DFT results

C12H8Cl2N2 (#14); r2SCAN+rVV10; C 2p orbital occupancy per atom 2.8; occupied C 2p band centre relative to the VBM -4.94 eV; H 1s orbital occupancy per atom 0.7; occupied H 1s band centre relative to the VBM -5.95 eV; N 2p orbital occupancy per atom 3.2; occupied N 2p band centre relative to the VBM -4.06 eV
La2Ni4Ga5 (#69); r²SCAN; La 5d orbital occupancy per atom 2.3; occupied La 5d band center relative to the Fermi level -2.45 eV; La 4f orbital occupancy per atom 0.2; occupied La 4f band center relative to the Fermi level -1.64 eV; Ni 3d orbital occupancy per atom 8.9; occupied Ni 3d band center relative to the Fermi level -1.79 eV
CsAgCuCl4 (#11); r2SCAN+U+rVV10; Cl 3p orbital occupancy per atom 5.6; occupied Cl 3p band centre relative to the VBM -2.33 eV
Ag2NiRhO4 (#10); r2SCAN+U; O 2p orbital occupancy per atom 5.0; occupied O 2p band center relative to the Fermi level -4.23 eV
TaFe2B (Cmcm); r²SCAN; Ta 5d orbital occupancy per atom 4.0; occupied Ta 5d band center relative to the Fermi level -2.95 eV; Fe 3d orbital occupancy per atom 6.7; occupied Fe 3d band center relative to the Fermi level -2.63 eV; B 2p orbital occupancy per atom 2.8; occupied B 2p band center relative to the Fermi level -4.27 eV
CsInPu2Cl8 (#10); r2SCAN+U; Pu 5f orbital occupancy per atom 5.2; occupied Pu 5f band centre relative to the VBM -0.49 eV; Cl 3p orbital occupancy per atom 5.4; occupied Cl 3p band centre relative to the VBM -2.53 eV
Nb5V5Ge6 (Amm2); r²SCAN; Nb 4d orbital occupancy per atom 4.3; occupied Nb 4d band center relative to the Fermi level -2.34 eV; V 3d orbital occupancy per atom 4.0; occupied V 3d band center relative to the Fermi level -1.85 eV; Ge 4s orbital occupancy per atom 1.3; occupied Ge 4s band center relative to the Fermi level -9.64 eV
TlNb(AsO4)2 (#164); r²SCAN; Tl 6s orbital occupancy per atom 2.0; occupied Tl 6s band centre relative to the VBM -2.08 eV; Tl 6p orbital occupancy per atom 0.4; occupied Tl 6p band centre relative to the VBM -2.05 eV; Nb 4d orbital occupancy per atom 2.5; occupied Nb 4d band centre relative to the VBM -4.63 eV
Sr2Pt3GaSn4 (#115); r²SCAN; Sn 5s orbital occupancy per atom 1.4; occupied Sn 5s band center relative to the Fermi level -7.76 eV; Sn 5p orbital occupancy per atom 2.9; occupied Sn 5p band center relative to the Fermi level -3.26 eV
LaMgPtAu (#160); r²SCAN; Au 5d orbital occupancy per atom 9.6; occupied Au 5d band center relative to the Fermi level -5.17 eV
BaPt5Si3 (#63); r²SCAN; Ba 5p orbital occupancy per atom 6.0; occupied Ba 5p band center relative to the Fermi level -13.23 eV; Pt 5d orbital occupancy per atom 9.0; occupied Pt 5d band center relative to the Fermi level -3.93 eV; Si 3p orbital occupancy per atom 2.9; occupied Si 3p band center relative to the Fermi level -4.44 eV
VMn2Si6 (#21); r²SCAN; V 3d orbital occupancy per atom 4.4; occupied V 3d band center relative to the Fermi level -2.32 eV; Mn 3d orbital occupancy per atom 6.2; occupied Mn 3d band center relative to the Fermi level -2.38 eV; Si 3p orbital occupancy per atom 2.8; occupied Si 3p band center relative to the Fermi level -5.58 eV